First-principles data

We ran r2SCAN meta-GGA on Sr2SnSe3F2 [Pnma] and found that its band-gap shift per unit pressure is 9.2 meV/GPa, its calculated band-gap deformation potential dE_g/d ln V is -0.43 eV, its calculated direct-gap volume deformation potential aV is -0.43 eV and its bulk modulus under hydrostatic loading is 46.3 GPa.
When ordered Mg0.5Zn0.5S [P3m1] is calculated with r2SCAN meta-GGA, the band-gap shift per unit pressure is 62.7 meV/GPa, the calculated band-gap deformation potential dE_g/d ln V is -4.23 eV, the calculated direct-gap volume deformation potential aV is -4.23 eV and the bulk modulus under hydrostatic loading is 67.6 GPa.
We ran r2SCAN+rVV10 on monoclinic Bi5IO7 and found that its band-gap shift per unit pressure is -19.9 meV/GPa, its calculated band-gap deformation potential dE_g/d ln V is 0.85 eV and its bulk modulus under hydrostatic loading is 42.4 GPa.
When BiInS5Sr2 [Cmc21] is calculated with r2SCAN+rVV10, the band-gap shift per unit pressure is -7.5 meV/GPa, the calculated band-gap deformation potential dE_g/d ln V is 0.37 eV, the calculated direct-gap volume deformation potential aV is -0.28 eV and the bulk modulus under hydrostatic loading is 48.9 GPa.
When Mg5CdO6 [C2/m] is calculated with r2SCAN meta-GGA, the band-gap shift per unit pressure is 38.2 meV/GPa, the calculated band-gap deformation potential dE_g/d ln V is -6.16 eV, the calculated direct-gap volume deformation potential aV is -6.70 eV and the bulk modulus under hydrostatic loading is 161 GPa.
We ran r2SCAN meta-GGA on CoO2S2Sr2Zn [P3m1] and found that its band-gap shift per unit pressure is -20.5 meV/GPa, its calculated band-gap deformation potential dE_g/d ln V is 1.44 eV, its calculated direct-gap volume deformation potential aV is 1.36 eV, its volume dependence of the magnetic moment, ∂ln m/∂ln V is 0.17 and its bulk modulus under hydrostatic loading is 70.0 GPa.
We ran r2SCAN+rVV10 on AgZn2AlTe4 [I-42m] and found that its band-gap shift per unit pressure is 81.1 meV/GPa, its calculated band-gap deformation potential dE_g/d ln V is -4.17 eV, its calculated direct-gap volume deformation potential aV is -4.17 eV and its bulk modulus under hydrostatic loading is 51.4 GPa.
When Au3BiO6 [C2/m] is calculated with r2SCAN meta-GGA, the band-gap shift per unit pressure is -10.8 meV/GPa, the calculated band-gap deformation potential dE_g/d ln V is 1.04 eV, the calculated direct-gap volume deformation potential aV is 0.72 eV and the bulk modulus under hydrostatic loading is 96.1 GPa.
We ran r2SCAN meta-GGA on TaVO5 [Pnma] and found that its band-gap shift per unit pressure is 8.1 meV/GPa, its calculated band-gap deformation potential dE_g/d ln V is -1.01 eV, its calculated direct-gap volume deformation potential aV is -0.47 eV and its bulk modulus under hydrostatic loading is 124 GPa.
We ran r2SCAN meta-GGA on Ba5Nb2O10 [Cmc21] and found that its band-gap shift per unit pressure is -53.2 meV/GPa, its calculated band-gap deformation potential dE_g/d ln V is 3.68 eV, its calculated direct-gap volume deformation potential aV is 3.13 eV and its bulk modulus under hydrostatic loading is 69.2 GPa.
We ran r2SCAN+rVV10 on C20H12Ag2O4 [C2/c] and found that its band-gap shift per unit pressure is -36.2 meV/GPa, its calculated band-gap deformation potential dE_g/d ln V is 0.39 eV, its calculated direct-gap volume deformation potential aV is 0.22 eV and its bulk modulus under hydrostatic loading is 10.8 GPa.
When C10H5FN2 [P-1] is calculated with r2SCAN+rVV10, the band-gap shift per unit pressure is -171 meV/GPa, the calculated band-gap deformation potential dE_g/d ln V is 1.99 eV, the calculated direct-gap volume deformation potential aV is 1.99 eV and the bulk modulus under hydrostatic loading is 11.7 GPa.
We ran r2SCAN meta-GGA on Ca3La2Si4 [P21/c] and found that its band-gap shift per unit pressure is -15.3 meV/GPa, its calculated band-gap deformation potential dE_g/d ln V is 0.81 eV, its calculated direct-gap volume deformation potential aV is 1.11 eV and its bulk modulus under hydrostatic loading is 52.7 GPa.
We ran r2SCAN+rVV10 on CsH4NO [P21/c] and found that its band-gap shift per unit pressure is 203 meV/GPa, its calculated band-gap deformation potential dE_g/d ln V is -5.00 eV, its calculated direct-gap volume deformation potential aV is -5.21 eV and its bulk modulus under hydrostatic loading is 24.6 GPa.
We ran r2SCAN meta-GGA on AgGaOS [P21/c] and found that its band-gap shift per unit pressure is 73.9 meV/GPa, its calculated band-gap deformation potential dE_g/d ln V is -3.00 eV and its bulk modulus under hydrostatic loading is 40.6 GPa.
When Ca2F7Sr [C2/m] is calculated with r2SCAN meta-GGA, the band-gap shift per unit pressure is 37.0 meV/GPa, the calculated band-gap deformation potential dE_g/d ln V is -2.64 eV, the calculated direct-gap volume deformation potential aV is -2.64 eV, the volume dependence of the magnetic moment, ∂ln m/∂ln V is 0.01 and the bulk modulus under hydrostatic loading is 71.2 GPa.
We ran r2SCAN meta-GGA on ZrCuSiAs-type AsLaMnO [P4/nmm] and found that its band-gap shift per unit pressure is -12.0 meV/GPa, its calculated band-gap deformation potential dE_g/d ln V is 0.86 eV, its calculated direct-gap volume deformation potential aV is 0.86 eV, its volume dependence of the magnetic moment, ∂ln m/∂ln V is 0.33 and its bulk modulus under hydrostatic loading is 71.9 GPa.
We ran r2SCAN meta-GGA on Ag2AlF5 [Immm] and found that its band-gap shift per unit pressure is -11.8 meV/GPa, its calculated band-gap deformation potential dE_g/d ln V is 0.83 eV, its calculated direct-gap volume deformation potential aV is 0.69 eV and its bulk modulus under hydrostatic loading is 70.0 GPa.
When Na2N2O3·H2O [Pbcm] is calculated with r2SCAN meta-GGA, the band-gap shift per unit pressure is -20.3 meV/GPa, the calculated band-gap deformation potential dE_g/d ln V is 0.81 eV, the calculated direct-gap volume deformation potential aV is 0.87 eV and the bulk modulus under hydrostatic loading is 39.9 GPa.
When Ag6F8Mg [R-3] is calculated with r2SCAN meta-GGA, the band-gap shift per unit pressure is -2.7 meV/GPa, the calculated band-gap deformation potential dE_g/d ln V is 0.21 eV, the calculated direct-gap volume deformation potential aV is 0.52 eV and the bulk modulus under hydrostatic loading is 78.1 GPa.
We ran r2SCAN meta-GGA on SrV2O6 [C222] and found that its band-gap shift per unit pressure is -21.1 meV/GPa, its calculated band-gap deformation potential dE_g/d ln V is 1.26 eV, its calculated direct-gap volume deformation potential aV is 1.16 eV and its bulk modulus under hydrostatic loading is 59.5 GPa.
When H3O9P3Sb2 [P-1] is calculated with r2SCAN meta-GGA, the band-gap shift per unit pressure is -162 meV/GPa, the calculated band-gap deformation potential dE_g/d ln V is 2.42 eV, the calculated direct-gap volume deformation potential aV is 1.58 eV and the bulk modulus under hydrostatic loading is 14.9 GPa.
We ran r2SCAN+U on FeO4SnZn [Imma] and found that its band-gap shift per unit pressure is 18.3 meV/GPa, its calculated band-gap deformation potential dE_g/d ln V is -2.89 eV, its calculated direct-gap volume deformation potential aV is -2.79 eV, its volume dependence of the magnetic moment, ∂ln m/∂ln V is 0.07 and its bulk modulus under hydrostatic loading is 158 GPa.
When GaNa3O8P2 [P-1] is calculated with r2SCAN meta-GGA, the band-gap shift per unit pressure is 61.2 meV/GPa, the calculated band-gap deformation potential dE_g/d ln V is -3.20 eV, the calculated direct-gap volume deformation potential aV is -3.03 eV and the bulk modulus under hydrostatic loading is 52.3 GPa.